crystal	system	functional	remark	twice the total spin projection (2S_z) at 2 Å	twice the total spin projection (2S_z) at 2.2 Å
isolated neutral Mg–As diatomic system	unrestricted formalism, lowest electronic state obtained	scalar-relativistic Hartree-Fock	unlike r2SCAN's	3	3